compound	symmetry	theory	result
V5Au	P-3c1	r²SCAN	formation energy -0.12 eV/atom
Rh5InGa4	P4/mmm	r²SCAN	density 10.67 g/cm³; energy above competing phases -5 meV/atom; cohesive energy 4.79 eV/atom; states at Fermi level 0.26 per eV per atom
(010)-oriented K₂ZnSiO₄ surface	#29	r²SCAN	surface energy 0.78 J/m2
Y₅Ge₄	#62	PBEsol	bulk modulus 76 GPa
SrBiSe₂F	#129	HSE06+D3	volume 24.0 Å³/atom
HgNi₇Al₁₆O₃₂	#8	r2SCAN+U	shear modulus 57 GPa; Young's modulus 157 GPa
(10-11)-oriented ZrBe₂ surface	#191	r2SCAN+rVV10	work function 3.75 eV
L21 Pd₂ZrAl	-	r²SCAN	formation energy -0.83 eV/atom
Nb₃W(PO₄)₆	#146	r2SCAN+rVV10	formation energy -2.53 eV/atom
(20-1)-oriented In₂HfS₃ surface	#11	r²SCAN	surface energy 0.11 J/m2
La₂OSe₂	#14	r²SCAN	shear modulus 32 GPa; Young's modulus 85 GPa
MgCd2Te3	Cc	the study of doping limits (r2SCAN, against HSE06's band edges)	n-type doping limit below the conduction-band bottom -0.14 eV; p-type doping limit above the valence-band top 0.03 eV